At the r2SCAN level, MgCoRu2C [P4/mmm, No. 123] shows a C11 of 471 GPa, a C12 of 107 GPa, a C13 of 102 GPa, a C33 of 325 GPa, a C44 of 80.7 GPa and a C66 of 99.0 GPa.